{"formula": "C4N2H12Br", "sg": "P2_1/c", "xc": "r²SCAN", "G_H [GPa]": 5.34, "polycrystalline Young's modulus (Hill) [GPa]": 13.85, "ν_VRH": 0.296, "polycrystalline longitudinal sound velocity [km s⁻¹]": 3.401, "transverse acoustic velocity v_T in polycrystalline form [km s⁻¹]": 1.829, "Debye temperature from elastic constants [K]": 290.2}
{"formula": "In5Se", "sg": "Cm", "case": "(010) surface, 7.7 Å film", "xc": "GGA-PBEsol", "remark": "doubtful: the cells may differ in a second way, such as a distortion that only some of them made, so their differences needn't come from the stated change", "N(E) within ~0.2 eV of E_F [states/eV per atom]": 0.321}
{"formula": "Cd3STe2", "sg": "Imm2", "case": "Cl substituting for S, 1 in 5", "xc": "GGA-PBEsol", "substitution energy [eV]": 0.58}
{"formula": "diantimony tritelluride", "sg": "P-3m1", "case": "two-dimensional crystal, 3L", "xc": "DFT-LDA", "IP [eV]": 5.02}
{"formula": "(100)-oriented Bi2CuY surface", "sg": "P4/nmm", "case": "d_slab = 4.5 Å", "xc": "r²SCAN", "CBM depth below vacuum [eV]": 4.01}
{"formula": "SnAg3Y3Se8", "sg": "R-3m", "case": "neutral vacant yttrium site, 30-atom cell, μ_i = μ_i(pure element)", "xc": "HSE", "remark": "doubtful: it includes the strain energy of another functional's geometry", "ΔE_f [eV]": 7.88}
{"formula": "Pt2Ni3B2", "sg": "C2/m", "case": "(110) surface, 8.4 Å film", "xc": "GGA-PBEsol", "workfunction [eV]": 5.41}
{"formula": "Co3Si", "sg": "P6_3/mmc", "case": "magnesium dopant on a cobalt site, on 1 of 18 sublattice sites", "xc": "r²SCAN", "a-axis lattice constant [Å]": 4.942, "c [Å]": 3.939, "mean dopant-site bond length (CN = 12) [Å]": 2.502, "relative change in volume per atom [%]": 2.331}
{"formula": "InY5Te4", "case": "(001)-oriented film, ca. 9 Å thick, in the ordered crystal's own setting, outermost In sites occupied by Ga", "xc": "GGA-PBEsol", "workfunction [eV]": 3.22}
{"formula": "Pt6MoMg", "sg": "P4/mmm", "xc": "TASK", "N(E) within ~0.4 eV of E_F [states/eV per atom]": 0.619}
{"formula": "Pd2PtBa", "sg": "C2/m", "case": "neutral nitrogen interstitial, 36-atom cell, μ_i = μ_i(pure element)", "xc": "PET-MAD-S 1.6 (machine-learned potential)", "ΔE_f [eV]": 1.39}
{"formula": "(110)-oriented SnCuSbSe3 surface", "sg": "P2_1/m", "case": "d_slab = 10.7 Å", "xc": "HSE", "IP [eV]": 5.16}